Simulation summary

Calculations on the removal of one fluorine atom from an isolated SnF$_{3}$(OH) molecule to leave SnF$_{2}$(OH) with PBE0-D3(BJ)//ωB97X-D3(BJ) (remark: not checked against measurements) yield an energy required to break the bond at T = 0 K of 4.45 eV. With ωB97M-V//ωB97X-D3(BJ), we obtain for the removal of one bromine atom from an isolated RhOBr molecule to leave RhO (remark: not checked against measurements) an energy required to break the bond at T = 0 K of 2.64 eV. Calculations on the gas-phase dissociation Mo(C6H6)(CO)3 → Mo(CO)3 + C6H6 with B2GP-PLYP-D3(BJ)//ωB97X-D3(BJ) (remark: not checked against measurements) yield an energy required to break the bond at T = 0 K of 2.86 eV. Calculations on the gas-phase dissociation Nb(O)Me → NbMe + O with CCSD(T)//ωB97X-D3(BJ) (remark: not checked against measurements; some of this molecule's thresholds have a large triples correction) yield an energy required to break the bond at T = 0 K of 7.76 eV. With PBE0-D3(BJ)//ωB97X-D3(BJ), we obtain for the gas-phase dissociation CF3CF2CHF2 → n-C3F7 + H (parent molecule: 1,1,1,2,2,3,3-heptafluoropropane) (remark: not checked against measurements) an energy required to break the bond at T = 0 K of 4.13 eV. Calculations on the gas-phase dissociation WO2Et2 → WO2Et + C2H5 with PBE0-D3(BJ)//ωB97X-D3(BJ) (remark: not checked against measurements) yield an energy required to break the bond at T = 0 K of 3.14 eV. Calculations on the gas-phase dissociation Si(OH)2(OEt) → Si(OH)(OEt) + OH with B2GP-PLYP-D3(BJ)//ωB97X-D3(BJ) (remark: not checked against measurements) yield an energy required to break the bond at T = 0 K of 3.39 eV. With B2GP-PLYP-D3(BJ)//ωB97X-D3(BJ), we obtain for the reaction Ir(CO)(N$_{2}$)(g) → Ir(CO)(g) + N$_{2}$(g) (remark: not checked against measurements) an energy required to break the bond at T = 0 K of 1.18 eV. With ωB97M-V//ωB97X-D3(BJ), we obtain for the gas-phase dissociation SnEt3Cl → SnEt3 + Cl (remark: not checked against measurements) an energy required to break the bond at T = 0 K of 4.31 eV. With r²SCAN-D4//ωB97X-D3(BJ), we obtain for the gas-phase dissociation IrCp(C2H4)2 → IrCp(C2H4) + C2H4 (remark: not checked against measurements) an energy required to break the bond at T = 0 K of 2.21 eV. Calculations on the gas-phase dissociation GaMe2F → GaMe2 + F with r²SCAN-D4//ωB97X-D3(BJ) (remark: not checked against measurements) yield an energy required to break the bond at T = 0 K of 5.77 eV. Calculations on the removal of one chlorine atom from an isolated WFCl$_{3}$ molecule to leave WFCl$_{2}$ with CCSD(T)//ωB97X-D3(BJ) (remark: not checked against measurements) yield an energy required to break the bond at T = 0 K of 3.70 eV. Calculations on the gas-phase dissociation SnCl3(acac) → SnCl2(acac) + Cl (acac: acetylacetonato) with PBE0-D3(BJ)//ωB97X-D3(BJ) (remark: not checked against measurements) yield an energy required to break the bond at T = 0 K of 3.42 eV. With r²SCAN-D4//ωB97X-D3(BJ), we obtain for the gas-phase dissociation MoCp2Br → MoCp2 + Br (remark: not checked against measurements) an energy required to break the bond at T = 0 K of 3.03 eV. Calculations on the gas-phase dissociation WF5(NEt2) → WF5 + NEt2 with r²SCAN-D4//ωB97X-D3(BJ) (remark: not checked against measurements) yield an energy required to break the bond at T = 0 K of 3.27 eV. With ωB97M-V//ωB97X-D3(BJ), we obtain for the gas-phase dissociation ZrCpCl → ZrCp + Cl (remark: not checked against measurements; a ground state's spin is unsure) an energy required to break the bond at T = 0 K of 5.63 eV. With B2GP-PLYP-D3(BJ)//ωB97X-D3(BJ), we obtain for the gas-phase dissociation PEt3 → PEt2 + C2H5 (remark: not checked against measurements) an energy required to break the bond at T = 0 K of 2.92 eV. With PBE0-D3(BJ)//ωB97X-D3(BJ), we obtain for the gas-phase dissociation Al(EtCp)Me → AlMe + EtCp (remark: not checked against measurements) an energy required to break the bond at T = 0 K of 2.08 eV. With r²SCAN-D4//ωB97X-D3(BJ), we obtain for the gas-phase dissociation Cu(OMe)2 → Cu(OMe) + OCH3 (remark: not checked against measurements; the double hybrid and the other functionals disagree) an energy required to break the bond at T = 0 K of 3.02 eV. With CCSD(T)//ωB97X-D3(BJ), we obtain for the removal of one fluorine atom from an isolated TaF(OH) molecule to leave Ta(OH) (remark: not checked against measurements; a ground state's spin is unsure; spin-contaminated) an energy required to break the bond at T = 0 K of 6.60 eV. With B2GP-PLYP-D3(BJ)//ωB97X-D3(BJ), we obtain for the removal of one chlorine atom from an isolated NbF$_{4}$Cl molecule to leave NbF$_{4}$ (remark: not checked against measurements) an energy required to break the bond at T = 0 K of 3.64 eV. Calculations on the gas-phase dissociation RuClBr3 → RuBr3 + Cl with B2GP-PLYP-D3(BJ)//ωB97X-D3(BJ) (remark: not checked against measurements) yield an energy required to break the bond at T = 0 K of 2.82 eV. Calculations on the gas-phase dissociation ZnCl2(py) → ZnCl(py) + Cl (py: pyridine) with ωB97M-V//ωB97X-D3(BJ) (remark: not checked against measurements) yield an energy required to break the bond at T = 0 K of 4.78 eV. Calculations on the gas-phase dissociation HfCl2(OH)2 → HfCl(OH)2 + Cl with CCSD(T)//ωB97X-D3(BJ) (remark: not checked against measurements) yield an energy required to break the bond at T = 0 K of 5.30 eV.